DFT results

r2SCAN+rVV10 run on bare (001) face of TiSi₂ in the C54 structure (Strukturbericht notation), RuO4 adsorbed, 1.57 nm² cell (remark: not checked against measurements; includes a rearrangement of the surface; the adsorbed molecule has a nearly broken bond; the slab has a lower form) finished: adsorption energy for molecular (undissociated) adsorption, negative if favorable = -7.48 eV